Within r2SCAN+rVV10, a vacuum-separated ZrO$_2$ (101) slab containing 8 cation planes and constructed from the non-centrosymmetric orthorhombic structure (space group Pca2_1) (polar axis: c, adsorbate: O as peroxide, atoms added per face per cell: 1, cell area: 37 Å²) (remark: not checked against measurements; the bare film is only metastable; it may have no barrier to the lower form; only metastable) is found to have a change in ionisation energy from the bare film (from the bulk band edge, mean of both faces) of 0.48 eV.

a free-standing (010) film of 8 cation layers cut from polar orthorhombic (Pca21) Hf0.5Zr0.5O2 (polar axis c, Hf and Zr in alternate planes, with 2 H2O taken up on each face per 27 Å² cell) was studied in r2SCAN+rVV10 (remark: not checked against measurements; sensitive to the arrangement of H), where its change in ionisation energy from the bare film (from the bulk band edge, mean of both faces) equals -0.48 eV.